Simulation summary

When rhombohedral CoZr16Br31 (R3m) is calculated with r2SCAN+rVV10, the mean atomic volume is 24.8 Å3/atom. When hexagonal BaTh10MgP12 (P6_3/mmc) is calculated with r²SCAN, the mean atomic volume is 25.5 Å3/atom.